Task: estimate the HISS result for germanium dangling bond with two Ge neighbors and one O neighbor, near the interface between Ge(001) and HfO2 (0.4 Å into the Ge from interface 2, the lower (001) face of Ge against HfO2, total charge 0, reaction: Ge• + H2O → Ge-OH + H) (remark: one path at one site in one model; the start was held apart, and is no minimum; the released atom ends up bonded, not free; may include a change elsewhere in the stack; more than one step, with one saddle converged; the path dips below its start; not checked against measurements).
Answer: forward barrier 0.83 eV

Q: What does ωB97M-V/SMD//B3LYP-D4 give for the rupture of the Si–N linkage of Si(NH2)(OH)2–NHSiH3 (a molecular model of silicon nitride) by H3PO4 and H3O⁺ acting together in water (associative route in 1 M pre-associated etchant with 3 extra explicit solvent waters) (remark: this method missed its lab check; probably overstates the barrier, as another protonated group would leave first; ωB97M-V's Si-N barriers are far below those from measured etch rates)?
A: The Gibbs energy barrier at 25 °C (largest rise from the reactants or any minimum reached first) is 17.8 kJ/mol and the log10 of the Eyring rate per bond in s⁻¹ (25 °C, 1 mol/L of preassociated etchant) is 9.7.

Task: estimate the LAK on r2SCAN geometries result for an In atom (bonded to 6 O at 2.12 to 2.42 Å) in amorphous InZnO_x (In/Zn = 2/1) (undefected host, quenched structure no. 8) (remark: such values missed their lab check, which had only other elements; a learned potential made the glass).
Answer: quadrupole coupling C_Q of ¹¹⁵In 109 MHz

Q: What does PBE0-D3(BJ)/SMD//B3LYP-D4 give for Ge–O bond scission in Ge(OH)3-OGe(OH)3, a molecular model of GeO2, via acidic hydrolysis with H3O⁺ in water (extra explicit waters: 4, etchant: 1 M, mechanism: associative) (remark: this method missed its lab check; probably too high, as the hydronium must stay beside the bond)?
A: The Gibbs energy of the reactant complex relative to the separated reactants (25 °C) is 9.4 kJ/mol, the Gibbs energy of the first transition state relative to the separated reactants (Ge-O forms, 25 °C) is 38.7 kJ/mol, the Gibbs energy of the first intermediate relative to the separated reactants (adduct, 25 °C) is 31.9 kJ/mol, the Gibbs energy of the second intermediate relative to the separated reactants (adduct, 25 °C) is 38.2 kJ/mol, the Gibbs energy of the third intermediate relative to the separated reactants (adduct, 25 °C) is 42.7 kJ/mol and the Gibbs energy of the fourth transition state relative to the separated reactants (Ge-O breaks, 25 °C) is 44.3 kJ/mol.

Q: What does PBEsol give for (Ga, Cl) co-doped rutile TiO2 with 1 Ga replacing Ti and 1 Cl replacing O in 16 formula units (lowest-energy configuration found, relaxed at zero stress, space group Cm, ideal rutile axes a ≤ b, single domain, clamped, 0 K) (remark: the same calculation in r2SCAN+rVV10 missed its lab check; the rutile cell can't hold a distortion that may lower it; the cell is polar, so this may be a frozen ferroelectric's response; undoped rutile TiO2 comes out much too soft)?
A: The lowest principal static permittivity is 40.0, the middle principal static permittivity is 167 and the highest principal static permittivity is 264.

Task: estimate the HSE06 on r2SCAN geometries result for an O atom (bonded to 4 Zn; 3.66 Å from the defect) at interstitial H (charge -1; as a hydroxyl; nearest metals Zn at 2.2 Å, Zn at 2.3 Å, Zn at 2.3 Å, Zn at 2.4 Å and Zn at 2.5 Å) in amorphous GaZnO_x (Ga/Zn = 1/5) (remark: such values missed their lab check; a learned potential made the glass; it may ionize in a larger cell; metals trap two of the electrons, and in HSE06 such forms are almost never as stable as charge +1).
Answer: quadrupole coupling C_Q of ¹⁷O 2.08 MHz

Task: estimate the r2SCAN on HSE06 geometries result for the Mg_Zr–V_O center in m-zirconium oxide (charge -1, spin 1/2, on the O site with 3 Zr at a mean 2.09 Å, about C1 symmetry, nucleus: Zr with 6 O at 2.05 to 2.26 Å, 3.43 Å from the atom with the most spin) (remark: not checked against measurements).
Answer: quadrupole coupling eQVzz/h of ⁹¹Zr -44.7 MHz

Task: estimate the PBEsol on HSE06 geometries result for S on O's site next to interstitial O in alpha-quartz SiO2 (space group P3221) (charge +1, spin 1/2, about C1 symmetry, nucleus: Si with 3 O at 1.57 to 1.59 Å and 1 S at 2.17 Å, 2.17 Å from the atom with the most spin).
Answer: net spin on the atom (in its Voronoi cell) 0.005 electrons

Task: estimate the r2SCAN result for the Ti_Al–H_i center in wurtzite aluminum nitride (space group P63mc, No. 186) (charge -1, Cs symmetry, atom: the defect's H, with 1 Ti and 2 Al as neighbours).
Answer: single-atom (Einstein) wavenumber (stiffest axis, with all other atoms held) 1841 cm-1, single-atom (Einstein) wavenumber (middle axis, with all other atoms held) 1537 cm-1 and single-atom (Einstein) wavenumber (softest axis, with all other atoms held) 1211 cm-1

Q: What does r2SCAN + T-matrix and Boltzmann transport give for interstitial Fe in rutile SnO2 (space group P42/mnm) (charge +2, 4 unpaired electrons, no free-carrier scattering, 1e20 defects/cm³, averaged over directions) (remark: this method missed its lab check on dopants that give free carriers; the defect's scattering is probably a little low; leaves out scattering by the defect's spin or reorientation)?
A: The reduction of the lattice thermal conductivity at 300 K is 34 % and the added thermal resistivity at 300 K is 11 m K/kW.

Task: estimate the HSE06 on r2SCAN geometries result for Zn2SnO4 (P4122) with 12.5% of the Zn sites occupied by Ce (3.1×10²¹ cm⁻³) (periodic supercell, dopant charge state q = 0, site next to 4 O, undoped r2SCAN cell parameters, SOC not included) (remark: not checked against measurements; one dopant per cell can't show mixed charge states).
Answer: number of free electrons per dopant 1

Q: What does ωB97M-V/SMD//B3LYP-D4 give for the aqueous cleavage of the Si-C bond of Si(OH)-CH2 at a corner of the cage Si4(CH2)6, whose other corners bear H (a cluster model of SiC) by water (3 additional explicit waters, pure water, dissociative mechanism) (remark: this method missed its lab check; the change with temperature is unreliable)?
A: The Gibbs energy barrier at 80 °C (largest rise from the reactants or any minimum reached first) is 218.3 kJ/mol, the log10 of the Eyring rate per bond in s⁻¹ (80 °C, in pure water) is -19.4, the Gibbs energy barrier at 160 °C (largest rise from the reactants or any minimum reached first) is 232.7 kJ/mol and the log10 of the Eyring rate per bond in s⁻¹ (160 °C, in pure water) is -15.1.

Task: estimate the HSE06 result for the Al_B–O_N center in h-boron nitride (at the measured lattice, charge 0, spin 1/2, about Cs symmetry, nucleus: N with 3 B at 1.45 to 1.51 Å and 1 Al at 2.26 Å, 1.51 Å from the atom with the most spin).
Answer: principal ¹⁴N hyperfine value (smallest in size) 26.1 MHz, principal ¹⁴N hyperfine value (middle in size) 26.6 MHz, principal ¹⁴N hyperfine value (largest in size) 39.7 MHz and core-polarization part of the isotropic ¹⁴N hyperfine coupling -3.61 MHz

Q: What does optB88-vdW//rev-vdW-DF2 give for H2 on the Al/Sc-terminated (111) surface of Al3Sc at an initial I coverage of 6.0 atoms nm⁻² (slab cell with a surface area of 1.16 nm²) (remark: the same calculation in rev-vdW-DF2 missed its lab check on clean surfaces)?
A: The adsorption energy (negative if bound) is -0.06 eV.

Task: estimate the PBE0-D3(BJ)/SMD//B3LYP-D4 result for the aqueous cleavage of the Si-N bond of Si(CH3)(NH2)2-NHSiH3 (a cluster model of SiCN) by H2F3⁻ (3 further explicit waters, etchant at 1 mol/L, associative path) (remark: this method missed its lab check).
Answer: Gibbs energy of the third intermediate relative to the separated reactants (adduct, 25 °C) -40.6 kJ/mol, Gibbs energy of the fourth intermediate relative to the separated reactants (adduct, 25 °C) -16.9 kJ/mol, Gibbs energy of the fifth transition state relative to the separated reactants (H transfer, 25 °C) -17.7 kJ/mol, Gibbs energy of the fifth intermediate relative to the separated reactants (adduct, 25 °C) -15.8 kJ/mol, Gibbs energy of the sixth transition state relative to the separated reactants (Si-N breaks, 25 °C) -7.5 kJ/mol and Gibbs energy of the product complex relative to the separated reactants (25 °C) -61.1 kJ/mol

Q: What does r2SCAN molecular dynamics give for one impact of a neutral 35 eV Ar atom on amorphous Si3N4 bearing fluorine and NH in a rearranged geometry (normal incidence, aimed 0.1 Å from the highest Si atom, on a line passing 0.69 Å from an F 0.6 Å above the top and 0.10 Å from an Si 0.8 Å below the top, slab at 0 K, depths below the host's highest atom, negative above it) (remark: one trajectory, not a mean; a learned potential made the glass)?
A: The distance from the projectile to its nearest atom (at 1 fs) is 3.21 Å, the distance from the projectile to its nearest atom (at 6 fs) is 2.58 Å, the distance from the projectile to its nearest atom (at 11 fs) is 1.98 Å, the distance from the projectile to its nearest atom (at 16.5 fs) is 1.54 Å, the distance from the projectile to its nearest atom (at 17.7 fs) is 1.52 Å and the distance from the projectile to its nearest atom (at 23.9 fs) is 1.93 Å.